ZrTe5(010) (Cmcm) on a LiPb(10-11) (R-3m) substrate | r²SCAN+rVV10 | work of separation W_sep 0.86 J/m2 | shortest interfacial contact distance 2.57 Å | work function of ZrTe5 minus that of LiPb 1.74 eV
PtSeS on PtS2 | HSE06 with r²SCAN's spin-orbit shift | calculated E_g(PtS2) 2.621 eV | calculated E_g(PtSeS) 2.111 eV
Bi(0001) on SnO2-ended BaSnO3(001) (cubic perovskite structure) | r²SCAN+rVV10 (remark: this method failed a lab check: a work of adhesion's change between two substrates) | work of separation W_sep 0.74 J/m2 | θ_c 0 deg
Ir(001) on ZnWO4(010) (wolframite structure) | r²SCAN+rVV10 (remark: this method failed a lab check: a work of adhesion's change between two substrates) | work of separation W_sep 1.12 J/m2 | W_adh (upper limit 2 × metal surface energy) 1.12 J/m2 | θ_c 133 deg
F-43m GaN(111)B on F-43m BP(111)A, fit 4 | r²SCAN+rVV10 | ideal work of separation 4.71 J/m2 | shortest interfacial contact distance 1.59 Å | interface dipole -1.33 eV
largely disordered Ba3Nb on amorphous Al2O3 with 4.5 O/nm² between them | r2SCAN (remark: a learned potential made the glass; this method failed its lab check) | EWF 2.732 eV
amorphous Zn0.9Ta0.1O1.15 on 4H-SiC | r²SCAN with hybrid band edges (remark: a learned potential made the glass; this method failed a lab check: barrier for electrons) | electron injection barrier -1.227 eV
vertical In2Se3-tet/SnSe heterostructure of monolayers | r²SCAN+rVV10 with HSE06 band edges (remark: this method failed a lab check: barrier for holes) | valence band offset (SnSe relative to In2Se3-tet) 0.802 eV